Calculated properties

At the r²SCAN level, a Mn-for-Ta substitution in L12 TaRh$_3$ (substituted fraction x = 1/8) shows an average DOS within approximately ±0.4 eV of the Fermi level of 0.654 states/eV per atom, a spin polarisation in the vicinity of the Fermi level of 7.35 %, a total magnetic moment per cell of 4 μB and a largest atomic spin magnetic moment of 4.090 μB.

At the r²SCAN level, AlF3 (Pm-3m) shows an a of 3.595 Å.

At the r²SCAN level, a Bi-for-Sn substitution in D019 Ti$_3$Sn (P6$_3$/mmc) (substituted fraction x = 1/6) shows an a of 5.901 Å, a lattice parameter c of 4.760 Å, an average distance from the dopant site to its 12 nearest neighbors of 2.985 Å and a ΔV$_{atom}$/V$_{atom}$ of 0.621 %.

At the SevenNet-0 (machine-learned potential) level, Pu4AsP3 (Pm-3m) shows a cell volume per atom of 23.5 A^3/atom.

At the HSE level, I substituting for Te (next to 1 Be and 3 Hg) in BeHg3Te4 (Amm2) (1 in 16) shows a calculated widest DOS gap near the Fermi level E$_F$ of 0.564 eV and a calculated occupied-unoccupied gap of 0.000 eV.

According to r²SCAN, the (0001) surface of GdCd3 (P63/mmc) (7.4 Å film) has a net magnetization of 1.85 μ_B/atom.

According to GGA-PBEsol, a neutral Ni-site vacancy in Pt$_2$Ni$_2$Cu$_2$Al$_9$ (P-3m1) (45-atom cell, μ$_i$ = μ$_i$(pure element)) has a defect formation energy of 2.24 eV.

According to GGA-PBEsol, ScZrRuFe (F-43m) (remark: doubtful) has an average DOS within approximately ±0.4 eV of the Fermi level of 0.978 states/eV per atom.